According to r2SCAN, AlCrY2C (P4/mmm, No. 123) has a log moment slope with log volume of 0.87 and a hydrostatic bulk modulus of 92.4 GPa. At the r2SCAN level, Ga6Mn5 (C2/m, No. 12) shows a log moment slope with log volume of 0.89 and a hydrostatic bulk modulus of 81.5 GPa. At the r2SCAN level, ZnNbTi2C (P4/mmm, No. 123) shows a log moment slope with log volume of 2.11 and a hydrostatic bulk modulus of 171 GPa. According to r2SCAN, IrRu2Ba3O9 (R-3m, No. 166) has a log moment slope with log volume of 1.10 and a hydrostatic bulk modulus of 113 GPa.